Simulation summary

Cs3Rb5O4 (space group Cm), Cm order with 42% unlike pairs by RPBE -> relative energy taking the Cm atomic ordering with 58% unlike-species pairs as zero 0.485 meV atom⁻¹
Zn2Mg2S3Se (space group P1), Cm-ordered, unlike-pair fraction 50% by B3LYP (remark: doubtful: it includes the strain energy of another functional's geometry) -> relative energy taking the Cm atomic ordering with 58% unlike-species pairs as zero -1.884 meV atom⁻¹